DFT results

An O atom (bonded to 1 Ga and 3 Zn at 1.89 to 2.06 Å) in InGaZnO4 quenched into the amorphous state at 3 K ps⁻¹ (quenched sample no. 1, free of defects) was studied in HSE06 on r2SCAN geometries (remark: such values missed their lab check; a learned potential made the glass; the sign means little, as η is near 1), where its ¹⁷O quadrupole coupling C_Q (eQV_zz/h) equals 2.30 MHz.